Calculated properties

[HSE06] RhCoScSi₂ [I4̄m2]: elastic constant C33 = 319.2 GPa, elastic constant C44 = 94.46 GPa, Poisson's ratio (Hill average) = 0.260, longitudinal speed of sound in a polycrystal = 7.148 km/s, transverse speed of sound in a polycrystal = 4.072 km/s, elastic Debye temperature = 554.8 K
[PBEsol] CdHgZn3Se5 [R3m]: elastic constant C33 = 106.5 GPa, elastic constant C44 = 18.45 GPa, Poisson's ratio (Hill average) = 0.337, longitudinal speed of sound in a polycrystal = 3.760 km/s, transverse speed of sound in a polycrystal = 1.863 km/s, elastic Debye temperature = 213.7 K
[rVV10] Pt₂Mo₂Se₇Te [P3m1]: elastic constant C33 = 36.84 GPa, elastic constant C44 = 13.24 GPa, Poisson's ratio (Hill average) = 0.295
[rVV10] HfZrSe2Te2 [P-3m1]: elastic constant C33 = 44.66 GPa, elastic constant C44 = 12.42 GPa, Poisson's ratio (Hill average) = 0.233
[PBEsol] CuSc4C2S [P-6m2]: elastic constant C33 = 185.5 GPa, elastic constant C44 = 44.58 GPa, Poisson's ratio (Hill average) = 0.284, longitudinal speed of sound in a polycrystal = 6.797 km/s, transverse speed of sound in a polycrystal = 3.733 km/s, elastic Debye temperature = 500.7 K
[PBEsol] SrNiGa3 [I4mm]: elastic constant C33 = 116.1 GPa, elastic constant C44 = 42.15 GPa, Drude plasma energy (mean over directions) = 5.477 eV, Drude plasma energy (in the basal plane) = 5.659 eV, Drude plasma energy (along c) = 5.095 eV, resistivity times mean free path, ρλ (mean over directions) = 11.19 10⁻¹⁶ Ω m²
[PBEsol] Mg₂SiGeSe₆ [R3]: elastic constant C33 = 97.58 GPa, elastic constant C44 = 22.58 GPa, Poisson's ratio (Hill average) = 0.317, longitudinal speed of sound in a polycrystal = 4.557 km/s, transverse speed of sound in a polycrystal = 2.360 km/s, elastic Debye temperature = 282.5 K
[rVV10] Hf₃SSe₅ [P31m]: elastic constant C33 = 42.18 GPa, elastic constant C44 = 10.81 GPa, highest zone-centre vibration of the computed cell = 276.9 cm⁻¹, Poisson's ratio (Hill average) = 0.233
[PBEsol] Ag₂KAsCl₆ [R3̄]: elastic constant C33 = 17.50 GPa, elastic constant C44 = 4.82 GPa, Poisson's ratio (Hill average) = 0.336, longitudinal speed of sound in a polycrystal = 2.771 km/s, transverse speed of sound in a polycrystal = 1.379 km/s, elastic Debye temperature = 151.7 K
[PBEsol] NiRu₂Sc₃ [P4/mmm]: elastic constant C33 = 242.9 GPa, elastic constant C44 = 49.93 GPa, Drude plasma energy (mean over directions) = 4.594 eV, Drude plasma energy (in the basal plane) = 4.345 eV, Drude plasma energy (along c) = 5.054 eV, resistivity times mean free path, ρλ (mean over directions) = 14.80 10⁻¹⁶ Ω m²
[HSE06+D3(BJ)] SnHfS₂Te₂ [P3m1]: elastic constant C33 = 46.25 GPa, elastic constant C44 = 10.14 GPa, Poisson's ratio (Hill average) = 0.282
[PBEsol] NiAuMn [I4mm] (remark: not the ground state): elastic constant C33 = 194.9 GPa, elastic constant C44 = 97.44 GPa, largest spin moment on one atom = 3.398 μB
[PBEsol] Au4SiP [R-3m]: elastic constant C33 = 160.2 GPa, elastic constant C44 = 23.70 GPa, Drude plasma energy (mean over directions) = 6.578 eV, Drude plasma energy (in the basal plane) = 6.752 eV, Drude plasma energy (along c) = 6.216 eV, resistivity times mean free path, ρλ (mean over directions) = 10.23 10⁻¹⁶ Ω m²
[PBEsol] HfNiSi2 [P4/nmm]: elastic constant C33 = 209.4 GPa, elastic constant C44 = 125.8 GPa, Poisson's ratio (Hill average) = 0.240, longitudinal speed of sound in a polycrystal = 5.733 km/s, transverse speed of sound in a polycrystal = 3.355 km/s, elastic Debye temperature = 454.2 K
[HSE06] SnNbBa₂O₆ [P4/mmm]: elastic constant C33 = 221.1 GPa, elastic constant C44 = 80.91 GPa, Poisson's ratio (Hill average) = 0.234, longitudinal speed of sound in a polycrystal = 6.120 km/s, transverse speed of sound in a polycrystal = 3.607 km/s, elastic Debye temperature = 491.7 K
[PBEsol] Al₃Ru₂Ti [P4/mmm]: elastic constant C33 = 201.0 GPa, elastic constant C44 = 113.6 GPa, Drude plasma energy (mean over directions) = 4.643 eV, Drude plasma energy (in the basal plane) = 5.073 eV, Drude plasma energy (along c) = 3.634 eV, resistivity times mean free path, ρλ (mean over directions) = 10.36 10⁻¹⁶ Ω m²
[HSE06] Ba₂Zn₂SiSn [P6̄m2]: elastic constant C33 = 58.05 GPa, elastic constant C44 = 28.76 GPa, Poisson's ratio (Hill average) = 0.219, longitudinal speed of sound in a polycrystal = 3.933 km/s, transverse speed of sound in a polycrystal = 2.359 km/s, elastic Debye temperature = 251.1 K
[r2SCAN] Mo₅Hf [P4/mmm]: elastic constant C33 = 375.0 GPa, elastic constant C44 = 89.26 GPa, Poisson's ratio (Hill average) = 0.301, longitudinal speed of sound in a polycrystal = 5.778 km/s, transverse speed of sound in a polycrystal = 3.085 km/s, elastic Debye temperature = 403.7 K
[HSE06] Ga₂W [R3̄m]: elastic constant C33 = 217.5 GPa, elastic constant C44 = 96.66 GPa, Poisson's ratio (Hill average) = 0.337, longitudinal speed of sound in a polycrystal = 4.557 km/s, transverse speed of sound in a polycrystal = 2.258 km/s, elastic Debye temperature = 296.1 K
[PBEsol] Zn₄YAl [P6/mmm]: elastic constant C33 = 131.5 GPa, elastic constant C44 = 29.70 GPa, Drude plasma energy (mean over directions) = 5.149 eV, Drude plasma energy (in the basal plane) = 5.028 eV, Drude plasma energy (along c) = 5.384 eV, resistivity times mean free path, ρλ (mean over directions) = 14.59 10⁻¹⁶ Ω m²
[PBEsol] TaMo4CN4 [P3m1]: elastic constant C33 = 809.5 GPa, elastic constant C44 = 171.4 GPa, Poisson's ratio (Hill average) = 0.258, longitudinal speed of sound in a polycrystal = 7.970 km/s, transverse speed of sound in a polycrystal = 4.551 km/s, elastic Debye temperature = 696.6 K
[PBEsol] AlFe₄VSi₂ [R3̄m]: elastic constant C33 = 462.6 GPa, elastic constant C44 = 158.0 GPa, Poisson's ratio (Hill average) = 0.244, longitudinal speed of sound in a polycrystal = 8.198 km/s, transverse speed of sound in a polycrystal = 4.773 km/s, elastic Debye temperature = 716.9 K
[r2SCAN] PdZr₈ [I4/mmm]: elastic constant C33 = 130.7 GPa, elastic constant C44 = 29.86 GPa, Poisson's ratio (Hill average) = 0.411, longitudinal speed of sound in a polycrystal = 4.192 km/s, transverse speed of sound in a polycrystal = 1.630 km/s, elastic Debye temperature = 196.8 K
[HSE06] WPbBaO₆ [P312]: elastic constant C33 = 80.86 GPa, elastic constant C44 = 25.17 GPa, Poisson's ratio (Hill average) = 0.340, longitudinal speed of sound in a polycrystal = 4.131 km/s, transverse speed of sound in a polycrystal = 2.032 km/s, elastic Debye temperature = 267.2 K